With transition-state theory on optB88-vdW//r²SCAN+rVV10 (no better than guessing on published processes), we obtain for the initial uptake of dichlorobis(cyclopentadienyl)hafnium with no inhibitor on clean Ru(0001) surface versus an a-HfO2 surface with 6.7 OH groups per nm² (precursor gas at 10 Pa) (remark: r2SCAN+rVV10 missed its lab check on sticking probabilities; first steps on ideal surfaces, not a film's selectivity; one patch of a glass that a learned potential made; this approach missed its lab check on selectivity; uptake on Ru(0001) may be too high) a lg of the substrate-to-substrate uptake rate ratio, Ru(0001) divided by HfO2, T = 150 °C of 0.0, a lg of the substrate-to-substrate uptake rate ratio, Ru(0001) divided by HfO2, T = 250 °C of 0.0 and a lg of the substrate-to-substrate uptake rate ratio, Ru(0001) divided by HfO2, T = 350 °C of 0.1.